Calculated properties

Formula  Case  Theory  Remark  Segregation energy at the most stable site, relative to the most stable site in bulk Al (negative = bound) [eV]
Mg at the Σ11 (332)[1-10] symmetric tilt grain boundary in fcc Al  0.89 solute atoms per nm²  RPBE  the same calculation in r2SCAN missed its lab check  -0.23